First-principles data

formula, space group, theory, computed band gap [eV]
PtPd₂In₃, "P4/mmm, No. 123", WC, 0.0